Simulation summary

Compound & Symmetry & Theory & Result \\
\hline
PaV₃O₆ & R3 & r2SCAN+U & average atomic basin volume of protactinium from Bader analysis 15.9 Å3; average atomic basin volume of vanadium from Bader analysis 9.0 Å3; average atomic basin volume of oxygen from Bader analysis 12.4 Å3 \\
YInTeO₆ & P3̄1c & r2SCAN meta-GGA & average atomic basin volume of yttrium from Bader analysis 13.0 Å3; average atomic basin volume of indium from Bader analysis 11.6 Å3; average atomic basin volume of tellurium from Bader analysis 8.4 Å3; average atomic basin volume of oxygen from Bader analysis 14.2 Å3 \\
Ca3GeO & Pnma & r2SCAN meta-GGA & average atomic basin volume of calcium from Bader analysis 14.2 Å3; average atomic basin volume of germanium from Bader analysis 46.4 Å3; average atomic basin volume of oxygen from Bader analysis 15.4 Å3 \\
La₃AcCu₂O₈ & P4mm & r2SCAN+U & average atomic basin volume of lanthanum from Bader analysis 17.9 Å3; average atomic basin volume of copper from Bader analysis 12.6 Å3; average atomic basin volume of actinium from Bader analysis 20.7 Å3; average atomic basin volume of oxygen from Bader analysis 13.3 Å3 \\
LaYIr4 & F-43m & r2SCAN meta-GGA & average atomic basin volume of lanthanum from Bader analysis 18.6 Å3; average atomic basin volume of yttrium from Bader analysis 14.1 Å3; average atomic basin volume of iridium from Bader analysis 19.6 Å3 \\
Mg₂Au₂Al & P4/mbm & r2SCAN meta-GGA & average atomic basin volume of magnesium from Bader analysis 6.1 Å3; average atomic basin volume of gold from Bader analysis 33.6 Å3; average atomic basin volume of aluminum from Bader analysis 13.3 Å3 \\
La₃RuGa₃Ge₂ & P6̄2m & r2SCAN meta-GGA & average atomic basin volume of lanthanum from Bader analysis 22.5 Å3; average atomic basin volume of ruthenium from Bader analysis 22.2 Å3; average atomic basin volume of gallium from Bader analysis 19.3 Å3; average atomic basin volume of germanium from Bader analysis 27.2 Å3 \\
LaMg₂TaN₄ & Pmn2₁ & r2SCAN meta-GGA & average atomic basin volume of lanthanum from Bader analysis 20.8 Å3; average atomic basin volume of magnesium from Bader analysis 5.5 Å3; average atomic basin volume of tantalum from Bader analysis 12.2 Å3; average atomic basin volume of nitrogen from Bader analysis 19.0 Å3 \\
MnAl2I8 & C2/m & r2SCAN+U+rVV10 & average atomic basin volume of manganese from Bader analysis 13.8 Å3; average atomic basin volume of aluminum from Bader analysis 6.8 Å3; average atomic basin volume of iodine from Bader analysis 50.2 Å3 \\
FeRh₅Al₄ & P4/mmm & r2SCAN meta-GGA & average atomic basin volume of iron from Bader analysis 10.2 Å3; average atomic basin volume of rhodium from Bader analysis 20.4 Å3; average atomic basin volume of aluminum from Bader analysis 5.0 Å3 \\
Cr₅Te₂Se₆ & C2/m & r2SCAN meta-GGA & average atomic basin volume of chromium from Bader analysis 11.1 Å3; average atomic basin volume of tellurium from Bader analysis 33.1 Å3; average atomic basin volume of selenium from Bader analysis 26.3 Å3 \\
FeNi₃Pd₁₂ & P4/mmm & r2SCAN meta-GGA & average atomic basin volume of iron from Bader analysis 10.6 Å3; average atomic basin volume of nickel from Bader analysis 11.2 Å3; average atomic basin volume of palladium from Bader analysis 15.1 Å3 \\
CaNpTiO₆ & P3̄1c & r2SCAN+U & average atomic basin volume of calcium from Bader analysis 12.5 Å3; average atomic basin volume of neptunium from Bader analysis 14.2 Å3; average atomic basin volume of titanium from Bader analysis 6.9 Å3; average atomic basin volume of oxygen from Bader analysis 14.8 Å3 \\
YAuSnTe₃ & P2₁/m & r2SCAN+rVV10 & average atomic basin volume of yttrium from Bader analysis 16.0 Å3; average atomic basin volume of gold from Bader analysis 23.7 Å3; average atomic basin volume of tin from Bader analysis 25.3 Å3; average atomic basin volume of tellurium from Bader analysis 37.4 Å3 \\
Rb₃HIBr & C2/m & r2SCAN+rVV10 & average atomic basin volume of rubidium from Bader analysis 30.6 Å3; average atomic basin volume of hydrogen from Bader analysis 24.0 Å3; average atomic basin volume of iodine from Bader analysis 62.0 Å3; average atomic basin volume of bromine from Bader analysis 48.8 Å3 \\
Na₂HgPdCl₆ & P1 & r2SCAN+rVV10 & average atomic basin volume of sodium from Bader analysis 9.4 Å3; average atomic basin volume of mercury from Bader analysis 21.8 Å3; average atomic basin volume of palladium from Bader analysis 17.7 Å3; average atomic basin volume of chlorine from Bader analysis 31.1 Å3 \\
NaSnF5 & C2/c & r2SCAN meta-GGA & average atomic basin volume of sodium from Bader analysis 8.6 Å3; average atomic basin volume of tin from Bader analysis 9.4 Å3; average atomic basin volume of fluorine from Bader analysis 17.6 Å3 \\
Mg₄In₄Ga & I4/mmm & r2SCAN meta-GGA & average atomic basin volume of magnesium from Bader analysis 8.5 Å3; average atomic basin volume of indium from Bader analysis 34.2 Å3; average atomic basin volume of gallium from Bader analysis 31.0 Å3 \\
YMg₄Pt & Pmma & r2SCAN meta-GGA & average atomic basin volume of yttrium from Bader analysis 21.8 Å3; average atomic basin volume of magnesium from Bader analysis 14.0 Å3; average atomic basin volume of platinum from Bader analysis 54.0 Å3 \\
FrKSnO₃ & C2/c & r2SCAN meta-GGA & average atomic basin volume of francium from Bader analysis 37.7 Å3; average atomic basin volume of potassium from Bader analysis 18.7 Å3; average atomic basin volume of tin from Bader analysis 12.3 Å3; average atomic basin volume of oxygen from Bader analysis 17.2 Å3 \\
Tl2AsHS4 & P1 & r2SCAN+rVV10 & average atomic basin volume of thallium from Bader analysis 29.7 Å3; average atomic basin volume of arsenic from Bader analysis 14.5 Å3; average atomic basin volume of hydrogen from Bader analysis 5.4 Å3; average atomic basin volume of sulfur from Bader analysis 28.1 Å3 \\
Zr2O3 & Pnma & r2SCAN meta-GGA & average atomic basin volume of zirconium from Bader analysis 11.5 Å3; average atomic basin volume of oxygen from Bader analysis 10.9 Å3 \\
Sc₇Te & Cmcm & r2SCAN meta-GGA & average atomic basin volume of scandium from Bader analysis 22.2 Å3; average atomic basin volume of tellurium from Bader analysis 36.2 Å3 \\
Ba₂NiCuSb₂ & P6̄m2 & r2SCAN+rVV10 & average atomic basin volume of barium from Bader analysis 28.0 Å3; average atomic basin volume of nickel from Bader analysis 21.0 Å3; average atomic basin volume of copper from Bader analysis 20.3 Å3; average atomic basin volume of antimony from Bader analysis 35.9 Å3 \\